Computed values

Crystal	Space group	System	Functional	Remark	Result	lab value
a-SiO$_{2}$ with 4.1 surface OH sites per nm²	-	band of the Si-O stretch of OH bonded to Hf and Si (one mode per cell) at the reacting site after the step (O)2HfCl2* + H2O → (O)2HfCl(OH)* + HCl (earlier: HfCl4 binds at O-H and loses Cl as HCl, then the grafted group loses Cl as HCl to another O-H), 1.5 nm² cell	rev-vdW-DF2	such values missed their lab check in r2SCAN+rVV10; one small patch, and a learned potential made the glass; the product may have lower forms	ω$_{harm}$ 788 cm^-1	-
Pt(465) surface	Fm$\bar{3}$m	unreconstructed, vicinal to (111)	RPBE on rescaled PBEsol geometries	not checked against measurements	workfunction 5.49 eV	Pt (Fm-3m): work function = 5.32 eV (Richardson plot, thermionic emission)
Ni$_{2}$Si	Pnma	Hf on the Ni site, the lowest of the inequivalent sites	optB86b-vdW on r2SCAN geometries	not checked against measurements	defect formation energy of dissolved Hf, chemical potentials fixed by bulk Hf and bulk Ni 0.79 eV	-
wurtzite GaN	P6$_{3}$mc	Mg–Mn complex (Mg$_{\mathrm{Ga}}$–Mn$_{\mathrm{Ga}}$), charge +1, spin 1, about Cs symmetry, nucleus: Mn with 4 N at 1.76 to 1.82 Å, part of the defect and with the most spin	r2SCAN on HSE06 geometries	-	Voronoi atomic spin population ρ 1.955 electrons	-
the product complex of the gas-phase ligand exchange Rh(acac)(cod) + Al(CH3)2Cl → Rh(cod)Cl + Al(acac)(CH3)2	-	singlet; acac: acetylacetonate, cod: 1,5-cyclooctadiene	ωB97M-V//ωB97X-D3(BJ)	not checked against measurements	enthalpy change from the free reactants at 298 K -151.8 kJ mol⁻¹	-
a-InGaO (In:Ga = 1:5)	-	O atom (neighbours Ga at 1.85 Å (which has 4 O), Ga at 1.87 Å (4 O), In at 2.19 Å (6 O)), defect-free, quenched sample 5	LAK ΔSCF on r2SCAN geometries	not checked against measurements; a learned potential made the glass	O 1s core-level binding energy shift relative to the O average in the defect-free film 0.12 eV	-
aqueous-phase acidic Si–F hydrolysis with H$_{3}$O⁺ in a Si(SiH$_{3}$)$_{3}$–F cluster representing silicon after halogen etching	-	6 further explicit waters, etchant at 1 mol/L, direct path with no adduct	ωB97M-V/C-PCM//B3LYP-D4	this method missed its lab check; probably too high, as the hydronium must stay beside the bond	Gibbs energy change ΔG for forming the prereaction complex from the separated reactants at 25 °C 40.8 kJ mol⁻¹; transition-state free energy at 25 °C for silicon–oxygen bond formation, silicon–fluorine bond cleavage and 2 hydrogen transfers, referenced to infinitely separated reactants 76.6 kJ mol⁻¹; G$_{rel}$ of the product complex (25 °C, reference: infinitely separated reactants) 57.1 kJ mol⁻¹	-
hafnon (HfSiO$_{4}$)	-	Sc on the Hf site, net spin 1 μB at charge 0 and 0 μB at charge -1	HISS	the same atoms are lower as another defect; from an extrapolated curve; such barriers missed their lab check, and real ones can be far lower	classical hole capture barrier at charge -1 from the configuration coordinate diagram 0.04 eV; activation barrier for capture of a hole at charge -1, Marcus model 0.06 eV	-